DFT results

Calculations on LiGa3P2Se2 (space group Fmm2) with DFT-r2SCAN yield a mean atomic volume of 21.7 Å^3/atom.
With DFT-r2SCAN, we obtain for tetragonal IrCuBa2O6 (space group I4/m, no. 87) a mean atomic volume of 13.3 Å^3/atom.